Simulation summary

clean tungsten (110) surface, full inhibitor layer of (dimethylamino)trimethylsilane (bound by SiMe3(NMe2) → SiC5H14N* + ½ H2), grafting density 2.0 molecules/nm², 1.48 nm² simulation cell by RPBE//r²SCAN+rVV10 (remark: r2SCAN+rVV10 missed its lab check on layers' densities and losses) => layer-averaged reaction energy per molecule 0.71 eV, ΔEr of re-attaching the weakest-held molecule 1.00 eV
amorphous Al2O3 with 7.2 OH per nm², full inhibitor layer of (tert-butyl)(dimethylamino)dimethylsilane (bound by SiMe2(tBu)(NMe2) + H* → SiC6H15* + C2H7N), 1.11 nm² cell, 1.8 molecules per nm² by HSE06-D3(BJ)//r²SCAN+rVV10 (remark: r2SCAN+rVV10 missed its lab check on layers' densities and losses; one patch of a glass that a learned potential made; the slab has a lower form; this layer may not form) => layer-averaged reaction energy per molecule -1.34 eV, ΔEr of re-attaching the weakest-held molecule -1.29 eV
amorphous HfO2 surface bearing 6.7 OH groups per nm², full inhibitor layer of bis(dimethylamino)dimethylsilane (bound by SiMe2(NMe2)2 + H* → SiC4H12N* + C2H7N), grafting density 1.7 molecules/nm², 1.19 nm² simulation cell by HSE06-D3(BJ)//r²SCAN+rVV10 (remark: r2SCAN+rVV10 missed its lab check on layers' densities and losses; one patch of a glass that a learned potential made; sensitive to the site; the full layer is bonded otherwise than a lone molecule) => layer-averaged reaction energy per molecule -1.44 eV, ΔEr of re-attaching the weakest-held molecule -1.41 eV
clean ruthenium (0001) surface, full inhibitor layer of hexafluoroacetylacetone (enol) (bound by Hhfac → C5HO2F6* + ½ H2), grafting density 2.5 molecules/nm², 1.57 nm² simulation cell by optB88-vdW//r²SCAN+rVV10 (remark: r2SCAN+rVV10 missed its lab check on layers' densities and losses) => layer-averaged reaction energy per molecule -1.83 eV, ΔEr of re-attaching the weakest-held molecule -1.60 eV
bare Cu(111), full inhibitor layer of 3-hexyne (bound by hexyne → C6H9* + ½ H2), 1.48 nm² cell, 2.7 molecules per nm² by optB88-vdW//r²SCAN+rVV10 (remark: r2SCAN+rVV10 missed its lab check on layers' densities and losses) => layer-averaged reaction energy per molecule -0.38 eV, ΔEr of re-attaching the weakest-held molecule -0.16 eV
0.50 ML O/Mo(110) in the (2×1) phase (3-fold hollow sites), full inhibitor layer of (dimethylamino)trimethylsilane (bound by SiMe3(NMe2) → SiC3H9* + C2H6N*), grafting density 1.1 molecules/nm², 1.82 nm² simulation cell by optB88-vdW//r²SCAN+rVV10 (remark: r2SCAN+rVV10 missed its lab check on layers' densities and losses; sensitive to the site) => layer-averaged reaction energy per molecule -2.10 eV, ΔEr of re-attaching the weakest-held molecule -2.09 eV
amorphous SiO2 surface bearing 4.1 OH groups per nm², full inhibitor layer of butyl(dimethylamino)dimethylsilane (bound by SiMe2(nBu)(NMe2) + H* → SiC6H15* + C2H7N), grafting density 2.1 molecules/nm², 1.45 nm² simulation cell by rev-vdW-DF2//r²SCAN+rVV10 (remark: r2SCAN+rVV10 missed its lab check on layers' densities and losses; one patch of a glass that a learned potential made; the slab has a lower form) => layer-averaged reaction energy per molecule -1.12 eV, ΔEr of re-attaching the weakest-held molecule -1.24 eV
TiN (100), bare, full inhibitor layer of hexamethyldisilazane (bound by SiMe3(NHSiMe3) → Si2C6H18N* + ½ H2), grafting density 1.7 molecules/nm², 1.78 nm² simulation cell by RPBE//r²SCAN+rVV10 (remark: r2SCAN+rVV10 missed its lab check on layers' densities and losses; its electronic state is in doubt) => layer-averaged reaction energy per molecule 1.51 eV, ΔEr of re-attaching the weakest-held molecule 1.59 eV
amorphous Si3N4 with 4.3 NH2 and 4.3 NH per nm², full inhibitor layer of benzaldehyde (bound by benzaldehyde + H* → C7H7O*), 1.16 nm² cell, 4.3 molecules per nm² by r²SCAN+rVV10 (remark: this method missed its lab check on layers' densities and losses; one patch of a glass that a learned potential made; the slab has a lower form; this layer may not form) => layer-averaged reaction energy per molecule -0.89 eV, ΔEr of re-attaching the weakest-held molecule -0.84 eV
bare WC(0001), ending in W, full inhibitor layer of aniline (bound by aniline → C6H6N* + ½ H2), grafting density 3.4 molecules/nm², 0.88 nm² simulation cell by r²SCAN+rVV10 (remark: this method missed its lab check on layers' densities and losses; another form of the layer is likelier) => layer-averaged reaction energy per molecule -1.55 eV, ΔEr of re-attaching the weakest-held molecule -1.07 eV
bare C54-TiSi2(001), full inhibitor layer of butanethiol (bound by BuSH → C4H9S* + H*), 1.57 nm² cell, 5.1 molecules per nm² by RPBE//r²SCAN+rVV10 (remark: r2SCAN+rVV10 missed its lab check on layers' densities and losses; the slab has a lower form) => layer-averaged reaction energy per molecule -0.41 eV, ΔEr of re-attaching the weakest-held molecule 0.33 eV
disordered RuO2 layer on Ru(0001), with 3.8 OH per nm² (a model of ruthenium's native oxide), full inhibitor layer of acetic acid (bound by AcOH + OH* → C2H3O2* + H2O), 1.57 nm² cell, 3.8 molecules per nm² by rev-vdW-DF2//r²SCAN+rVV10 (remark: r2SCAN+rVV10 missed its lab check on layers' densities and losses; its electronic state is in doubt; one patch of a glass that a learned potential made; sensitive to the site) => layer-averaged reaction energy per molecule -0.37 eV, ΔEr of re-attaching the weakest-held molecule -0.23 eV
amorphous MoO3 with 4.1 OH/nm² (model of the native oxide on Mo), full inhibitor layer of butanethiol (bound by BuSH + OH* → C4H9S* + H2O), grafting density 4.1 molecules/nm², 1.46 nm² simulation cell by optB88-vdW//r²SCAN+rVV10 (remark: r2SCAN+rVV10 missed its lab check on layers' densities and losses; one patch of a glass that a learned potential made; the full layer is unfavourable at 200 °C and 100 Pa; this layer may not form) => layer-averaged reaction energy per molecule -0.27 eV, ΔEr of re-attaching the weakest-held molecule 0.07 eV
amorphous Ta2O5 surface bearing 4.7 OH groups per nm², full inhibitor layer of ethanol (bound by EtOH + OH* → C2H5O* + H2O), grafting density 4.7 molecules/nm², 1.27 nm² simulation cell by rev-vdW-DF2//r²SCAN+rVV10 (remark: r2SCAN+rVV10 missed its lab check on layers' densities and losses; one patch of a glass that a learned potential made; the slab has a lower form) => layer-averaged reaction energy per molecule -0.23 eV, ΔEr of re-attaching the weakest-held molecule 0.09 eV
model native oxide of W: a-WO3, 4.1 OH nm⁻², full inhibitor layer of pyridine (bound by pyridine + H* → C5H6N*), grafting density 1.4 molecules/nm², 1.46 nm² simulation cell by r²SCAN+rVV10 (remark: this method missed its lab check on layers' densities and losses; one more molecule would fit; one patch of a glass that a learned potential made; this layer may not form) => layer-averaged reaction energy per molecule -1.22 eV, ΔEr of re-attaching the weakest-held molecule -1.07 eV
(0001)-oriented wurtzite ZnO with a hydroxyl-terminated surface carrying 5.6 bridged OH groups/nm², full inhibitor layer of butanethiol (bound by BuSH + OH* → C4H9S* + H2O), grafting density 5.5 molecules/nm², 1.44 nm² simulation cell by HSE06-D3(BJ)//r²SCAN+rVV10 (remark: r2SCAN+rVV10 missed its lab check on layers' densities and losses) => layer-averaged reaction energy per molecule -1.05 eV, ΔEr of re-attaching the weakest-held molecule -1.01 eV
amorphous InGaZnO4 with 6.9 OH per nm², full inhibitor layer of (dimethylamino)trimethylsilane (bound by SiMe3(NMe2) + H* → SiC3H9* + C2H7N), 1.16 nm² cell, 3.4 molecules per nm² by rev-vdW-DF2//r²SCAN+rVV10 (remark: r2SCAN+rVV10 missed its lab check on layers' densities and losses; one patch of a glass that a learned potential made; the slab has a lower form) => layer-averaged reaction energy per molecule -0.76 eV, ΔEr of re-attaching the weakest-held molecule -0.38 eV
model of the native oxide film on cobalt, wurtzite CoO(0001) with bridging OH at a surface density of 5.7 nm⁻², full inhibitor layer of acetylacetone (enol) (bound by Hacac + OH* → C5H7O2* + H2O), grafting density 2.8 molecules/nm², 1.40 nm² simulation cell by r²SCAN+rVV10 (remark: this method missed its lab check on layers' densities and losses) => layer-averaged reaction energy per molecule -0.85 eV, ΔEr of re-attaching the weakest-held molecule -0.66 eV
Cu2O(100) with 5.6 bridging OH per nm² (a model of copper's native oxide), full inhibitor layer of ethanol (bound by EtOH + OH* → C2H5O* + H2O), 1.43 nm² cell, 5.6 molecules per nm² by rev-vdW-DF2//r²SCAN+rVV10 (remark: r2SCAN+rVV10 missed its lab check on layers' densities and losses) => layer-averaged reaction energy per molecule -0.16 eV, ΔEr of re-attaching the weakest-held molecule -0.16 eV